Calculated properties

Crystal	Case	Functional	Remark	E(O moved into electrode) − E(O on its original site) [eV]
CoAl(110)/Pca2_1-Hf$_{0.5}$Zr$_{0.5}$O$_2$(001)/CoAl(110) heterostructure under short-circuit boundary conditions	8 cation planes thick, ordered alloy, CsCl-type CoAl strained to fit the film, abrupt single-domain model, polarization counted from cubic fluorite, polarized from bottom to top, with one O moved from the film's outermost layer into the electrode at the bottom interface, one per 79 Å², neutral cell	RPBE on r2SCAN+rVV10 geometries	not checked against measurements; the electrode is strained by up to 6.9%; an unfinished lab check has two electrodes in the wrong order	3.31
shorted Hf$_{0.5}$Zr$_{0.5}$O$_2$-based FeCAP (Pca21 phase, (001) orientation) with CoSi$_2$(001) electrodes terminated by cobalt	8 cation planes thick, ordered alloy, fluorite-type CoSi2 strained to fit the film, abrupt single-domain model, polarization counted from cubic fluorite, polarized from bottom to top, with one O moved from the film's outermost layer into the electrode at the top interface, one per 53 Å², neutral cell	RPBE on r2SCAN+rVV10 geometries	not checked against measurements; the electrode is strained by up to 5.1%; an unfinished lab check has two electrodes in the wrong order	3.26
short-circuited IrO$_2$(100)/Hf$_{0.5}$Zr$_{0.5}$O$_2$(001)/IrO$_2$(100) capacitor with a polar Pca2_1 film and O-terminated electrodes	8 cation planes thick, ordered alloy, rutile IrO2 strained to fit the film, abrupt single-domain model, polarization counted from cubic fluorite, polarized from bottom to top, with one O moved from the film's outermost layer into the electrode at the top interface, one per 79 Å², neutral cell	PBEsol with a finer k-mesh on r2SCAN+rVV10 geometries	not checked against measurements; an electrode reconstructed; an unfinished lab check has two electrodes in the wrong order; the film became distorted at an interface	5.12